In the lab, GeTe2 (cubic) shows an optical gap of 0.7 eV (film, annealed at 200 °C, crystallised, some Te-Te bonds, Tauc plot). With HSEsol+SOC, we obtain for GeTe2 (P21/c) a calculated band gap E_g of 0.32 eV.
Calculations on hexagonal La2O3 with GGA-PBEsol yield a lowest Γ-point phonon frequency excluding acoustic modes (imaginary reported as negative) of 103.9 cm-1, a Tr(κ_L)/3 at 300 K of 3.937 W/mK, a basal-plane (⊥ c) lattice thermal conductivity at T = 300 K of 4.019 W/mK, a c-axis phonon thermal conductivity κ_ph at T = 300 K of 3.773 W/mK and an orientation-averaged phonon thermal conductivity at 300 K for isotopically pure material of 3.938 W/mK.
With HSE, we obtain for PdIn (Pnma) a mean atomic volume of 18.1 Å³ per atom.
Calculations on CoPdPt2N (P4/mmm) with DFT-LDA yield a formation enthalpy of 0.20 eV atom⁻¹.
Calculations on V2B3 (Cmcm) (-2% biaxial strain in the (001) plane) with GGA-PBEsol yield a lowest Γ-point phonon frequency excluding acoustic modes (imaginary reported as negative) of 209.5 cm-1.
Calculations on TaNi2Si2 (I4/mmm) (on the lattice of HfNi2Si2) with r2SCAN+rVV10 yield a density of states N(E) averaged over approximately E_F ± 0.2 eV of 0.436 states/eV per atom.
Calculations on SnGeSi4 (P3m1) (+1.6% uniaxial strain along [0001], other dimensions held) with GGA-PBEsol yield a lowest Γ-point phonon frequency excluding acoustic modes (imaginary reported as negative) of 39.34 cm-1.
Calculations on Pb7STe6 (R-3m) with PET-OMAD-S (machine-learned potential) yield a formation enthalpy of -0.39 eV atom⁻¹.
With HSE, we obtain for Mn (R-3m) (at 10 GPa) a lowest Γ-point phonon frequency excluding acoustic modes (imaginary reported as negative) of 43.14 cm-1.
With HSE, we obtain for SnSi3 (Fmm2) a calculated band gap E_g of 0.63 eV.
With r²SCAN, we obtain for La2GaSn (Amm2) (on the lattice of Sr2GaSn) a calculated band gap E_g of 0.00 eV.
Calculations on NbRh3 (Pm-3m) (-3% biaxial strain in the (111) plane) with r2SCAN+SOC yield a density of states N(E) averaged over approximately E_F ± 0.2 eV of 0.502 states/eV per atom, a Fermi velocity averaged over the Fermi surface of 5.694 10⁵ m/s, a strain energy of 53.95 meV atom⁻¹ and a half-trace of the in-plane stress tensor (compression negative) of -21.36 GPa.